DFT results

* HfO2 (Pca21), Lu on Hf's site, net spin 1 μB at charge 0 and 0 μB at charge -1: HSE (remark: the same atoms are lower as another defect; the host itself traps this carrier about as well) ε(0/−) − Ev 0.58 eV, Ec − ε(0/−) 5.51 eV